Calculated properties

- Kr [No. 225], at 6 GPa: rVV10 atomic volume 29.9 Å³ per atom
- Cd3Mg2Cu2As4 [No. 164]: DFT-PBEsol atomic volume 19.6 Å³ per atom
- Te2SeSO8 [No. 8]: hybrid DFT (HSE06) atomic volume 15.6 Å³ per atom
- cubic perovskite SrTaO3 [Pm-3m]: MACE-MPA-0 (machine-learned potential) atomic volume 13.4 Å³ per atom
- Na2ScBiSe2S2 [No. 10]: SevenNet-0+D3(BJ) (machine-learned potential) atomic volume 22.8 Å³ per atom
- Hf2In2C [No. 166], +3% biaxial strain in the (0001) plane: rev-vdW-DF2 atomic volume 20.5 Å³ per atom
- MoCo2NiSi5 [No. 8], +0.5% uniaxial strain along [001]: MACE-MPA-0 (machine-learned potential) atomic volume 13.7 Å³ per atom
- MgTiGa2 [P4/mmm]: optB88-vdW atomic volume 16.4 Å³ per atom
- CuIn3Sb2S2 [No. 115]: DFT-PBEsol atomic volume 27.1 Å³ per atom
- In6P4AsSb [No. 156], at 1.5 GPa: mBEEF atomic volume 27.0 Å³ per atom
- SrRh2SiGe [No. 107]: DFT (r2SCAN) atomic volume 18.6 Å³ per atom
- HgTl4P4Te [No. 160]: MACE-MPA-0 (machine-learned potential) atomic volume 29.4 Å³ per atom